DFT results

At the DFT (PBEsol) level, SnCs4S4 (P-43m, no. 215) (remark: doubtful) shows a hole mass (harmonic mean over directions) of 2.469 m_e. According to PBE+D3(BJ), MgH4ZnO4 (P2/m, no. 10) (remark: doubtful) has a hole mass (harmonic mean over directions) of 1.323 m_e.